Computed values

compound & symmetry & system & method & remark & surface energy [J/m2] \\
\hline
BiSrAs(001) surface & Cmcm, No. 63 & 8.7 Å film & r2SCAN meta-GGA & doubtful: the cells may differ in a second way, such as a distortion that only some of them made, so their differences needn't come from the stated change & 0.3 \\